When the C-decorated (0001) Σ7 twist GB in HCP Ru (interstitial, 0.75 solute atoms per nm²) is calculated with DFT (r2SCAN) (remark: the solute changed the boundary's structure), the shortest C-Ru distance is 2.04 Å, the Bader charge of the C solute is -0.87 e and the expansion normal to the boundary, relative to the clean one is 0.05 Å.